r2SCAN+U predicts that CeSc₃(BO₃)₄ [R32] has a theoretical E_gap of 2.06 eV.
DFT (r2SCAN) gives Ba12Cl5F19 [P-62m] an upper limit of the phonon spectrum of 350 cm-1, a zone-center wavenumber ν_LO of the highest longitudinal mode of 350 cm-1, a phonon band centre of 168 cm-1, a θ_D (from mean phonon frequency) of 322 K, a widest phononic band gap of 0 cm-1 and a zero-point energy correction of 31.3 meV atom⁻¹.
r2SCAN+rVV10 predicts that Ge2SbS3 [P21/m] has an upper limit of the phonon spectrum of 363 cm-1, a phonon band centre of 175 cm-1, a θ_D (from mean phonon frequency) of 337 K, a widest phononic band gap of 38 cm-1, a zero-point energy correction of 32.6 meV atom⁻¹ and a specific heat at constant volume at 298 K of 0.382 J/g·K.
DFT (r2SCAN) gives ordered Mg₀.₅Hg₀.₅S [I4̄2d] (remark: signs depend on the cell's orientation) an e14 component of the piezoelectric stress tensor of 0.41 C/m2 and an e36 component of the piezoelectric stress tensor of 0.43 C/m2.
DFT (r2SCAN) predicts that orthorhombic perovskite NaZnF₃ (evaluated at temperature T = 300 K) has a κ_L of 2.3 W/m·K, a phonon thermal conductivity of the isotopically pure crystal of 2.4 W/m·K, a lattice thermal conductivity at a grain size of 100 nm of 2.1 W/m·K, a phononic thermal diffusivity of 0.74 mm²/s, a heat capacity at constant volume (C_v) of 3.17 MJ/(m³ K) and a specific-heat-weighted anharmonic phonon linewidth in percent of frequency of 6.6.
HSE06+SOC predicts that holes in LaAlO3 [I4/mcm] has a maximum power factor divided by relaxation time at room temperature of 39 ×10¹⁰ W/(m K² s), a maximum power factor divided by relaxation time at 600 K of 74 ×10¹⁰ W/(m K² s) and a maximum power factor divided by relaxation time at 900 K of 92 ×10¹⁰ W/(m K² s).
DFT (r2SCAN) gives K₂PdF₄ [C2/m] (evaluated at temperature T = 300 K) a median phonon MFP for thermal transport of 9.1 nm, a median group velocity v_g of the heat carriers of 2.0 km/s and a median phonon scattering time for heat-carrying modes of 3.9 ps.
r2SCAN+SOC predicts that electron transport in MgP₂ [P4₃2₁2] has a 900 K Seebeck coefficient when doped to 1e+18 carriers per cubic centimeter of -656 μV/K, a 900 K Seebeck coefficient when doped to 1e+19 carriers per cubic centimeter of -458 μV/K, a 900 K Seebeck coefficient when doped to 1e+20 carriers per cubic centimeter of -264 μV/K and a 900 K Seebeck coefficient when doped to 1e+21 carriers per cubic centimeter of -103 μV/K.